With HSE06 hybrid DFT, we obtain for a neutral Sc vacancy in Mg9LaSc2 in C2/m, #12 (36-atom cell) a N(E) within ~0.4 eV of EF of 0.639 states/eV per atom.
With DFT (PBEsol), we obtain for substitutional Si on the Pd site in A15 V3Pd (12.5% Si) a N(E) within ~0.4 eV of EF of 1.178 states/eV per atom.
Calculations on substitutional Bi on the W site in triclinic CuWO4 in P-1, #2 (1 in 4) with DFT (PBEsol) (remark: not the ground state; doubtful: the moment doesn't fit the electron count, so bands are partly filled on this k-mesh) yield a N(E) within ~0.4 eV of EF of 0.318 states/eV per atom, a spin polarisation in the vicinity of the Fermi level of -19.61 %, a net spin magnetic moment per cell of 2.818 μ_B and a largest atomic spin magnetic moment of 0.631 μ_B.
With HISS, we obtain for Re substituting for Mo (site 1 of 2) in Mo2Ir3Co3 in P-6m2 (1 in 6) a N(E) within ~0.4 eV of EF of 0.342 states/eV per atom, a spin polarisation in the vicinity of the Fermi level of 1.53 %, a net spin magnetic moment per cell of 17.66 μ_B and a largest atomic spin magnetic moment of 2.272 μ_B.
Calculations on Ta substituting for Ni in Ni3C in R-3c (1 in 24) with r2SCAN meta-GGA yield a N(E) within ~0.4 eV of EF of 0.561 states/eV per atom.
Calculations on Ca3Ni2Ga3 in P-1, #2 with HSE06 hybrid DFT yield a N(E) within ~0.4 eV of EF of 0.391 states/eV per atom.
Calculations on Ta substituting for V in TiV4W in F-43m (1 in 16) with rSCAN yield a N(E) within ~0.4 eV of EF of 1.272 states/eV per atom.
With DFT (PBEsol), we obtain for substitutional Na on the Ca site in Ca2Zn3InGa4 in C222, #21 (1 in 6) a N(E) within ~0.4 eV of EF of 0.316 states/eV per atom.
Calculations on Ag substituting for Tl in Li2Tl in Cmcm (1 in 12) with DFT (PBEsol) yield a N(E) within ~0.4 eV of EF of 0.295 states/eV per atom.
With DFT (PBEsol), we obtain for Si substituting for Sb in ZrPd2Sb in P63/mmc (1 in 8) a N(E) within ~0.4 eV of EF of 0.534 states/eV per atom.
Calculations on substitutional Sn on the Bi site in Cu2BiO4 in C2/c, #15 (1 in 4) with r2SCAN meta-GGA yield a N(E) within ~0.4 eV of EF of 0.251 states/eV per atom, a spin polarisation in the vicinity of the Fermi level of 58.07 %, a net spin magnetic moment per cell of 4.977 μ_B and a largest atomic spin magnetic moment of 0.524 μ_B.
With r2SCAN-L, we obtain for a neutral Zr vacancy in ZrIr2In in P4/mmm, #123 (32-atom cell) a N(E) within ~0.4 eV of EF of 0.356 states/eV per atom.
Calculations on a neutral H interstitial in Sc2AgGa2 in P4/mbm, #127 (30-atom cell) with DFT-LDA yield a N(E) within ~0.4 eV of EF of 0.602 states/eV per atom.
Calculations on substitutional Se on the S site in rock-salt ScS (12.5% Se) with DFT (PBEsol) yield a N(E) within ~0.4 eV of EF of 0.495 states/eV per atom.
Calculations on a neutral As vacancy in Sc4BiAsSe2 in P2/m, #10 (32-atom cell) with mBEEF yield a N(E) within ~0.4 eV of EF of 0.501 states/eV per atom.
Calculations on Sn3Si4C3 in Cm with vdW-DF-cx yield a N(E) within ~0.4 eV of EF of 0.193 states/eV per atom.